First-principles data

Compound; Symmetry; System; Theory; Remark; Result
monoclinic Fe4CoPdNi2; Pm, no. 6; neutral Fe on the Co site (site 2 of 2), 48-atom cell; GGA-PBEsol; -; "average outward relaxation of the first-neighbor shell around the defect 0.004 Å; max. displacement of host atoms 0.026 Å"
GeSi2; P21/m; neutral Si vacancy (site 3 of 4), 48-atom cell; GGA-PBEsol; -; "average outward relaxation of the first-neighbor shell around the defect -0.515 Å; max. displacement of host atoms 1.194 Å"
hexagonal Zr4GaSnC2; P-6m2, no. 187; neutral Sn on the Ga site, 32-atom cell; r²SCAN; doubtful: the result may have an error that comes from the set-up or the analysis; average outward relaxation of the first-neighbor shell around the defect 0.021 Å
monoclinic RuAgO4; C2/c, no. 15; neutral Ru vacancy defect, 24-atom cell; GGA-PBEsol; -; "average outward relaxation of the first-neighbor shell around the defect 0.698 Å; max. displacement of host atoms 0.905 Å"
ScZr9In2; P4/mmm; neutral Sc-on-In antisite, 24-atom cell; r²SCAN; -; "average outward relaxation of the first-neighbor shell around the defect 0.008 Å; max. displacement of host atoms 0.045 Å"
monoclinic Ga5AlP4As2; Cm, no. 8; neutral Ga vacancy defect (next to 1 As and 3 P), 36-atom cell; r²SCAN; -; "average outward relaxation of the first-neighbor shell around the defect -0.088 Å; max. displacement of host atoms 0.257 Å"
trigonal In3Ga3S2Se4; P3m1, no. 156; neutral In on the Ga site (site 1 of 3), 36-atom cell; rVV10; -; "average outward relaxation of the first-neighbor shell around the defect 0.145 Å; max. displacement of host atoms 0.188 Å"
monoclinic Sn3Ge5Si4; Cm, no. 8; neutral Si vacancy defect (next to 3 Ge and 1 Si), 36-atom cell; r²SCAN; -; "average outward relaxation of the first-neighbor shell around the defect -0.544 Å; max. displacement of host atoms 2.270 Å"
cubic TiNb15; Pm-3m, no. 221; neutral Nb vacancy defect (site 4 of 4), 32-atom cell; r²SCAN; -; "average outward relaxation of the first-neighbor shell around the defect -0.155 Å; max. displacement of host atoms 0.294 Å"
tetragonal CaMg2Cu4; I4/mmm, no. 139; neutral Ca on the Mg site, 28-atom cell; r²SCAN; -; "average outward relaxation of the first-neighbor shell around the defect 0.144 Å; max. displacement of host atoms 0.257 Å"
In8Te3Se4S; P3m1; neutral In vacancy (site 4 of 8), 48-atom cell; r2SCAN+D3(BJ); -; "average outward relaxation of the first-neighbor shell around the defect 0.033 Å; max. displacement of host atoms 1.122 Å"
tetragonal Sr2Pd4Ga3Al; P-4m2, no. 115; neutral Sr vacancy defect, 40-atom cell; r²SCAN; -; "average outward relaxation of the first-neighbor shell around the defect -0.033 Å; max. displacement of host atoms 0.135 Å"